Simulation summary

methylated amorphous SiO2 (a model of SiOCH), with 2.8 Si-CH3 and 1.4 OH per nm², reaction O-H* + PCl3 → O-PCl2* + HCl, 1.45 nm² cell, gas at 10 Pa by transition-state theory on ωB97M-V//r²SCAN+rVV10 (remark: r2SCAN+rVV10 missed its lab check on sticking probabilities; one patch of a glass that a learned potential made; the slab may have a lower form) => log10 of the net rate per site in s⁻¹, ignoring competing reactions (150 °C) -13.3, log10 of the net rate per site in s⁻¹, ignoring competing reactions (250 °C) -10.8, log10 of the net rate per site in s⁻¹, ignoring competing reactions (350 °C) -9.1, log10 of the net rate per site in s⁻¹, ignoring competing reactions (450 °C) -7.9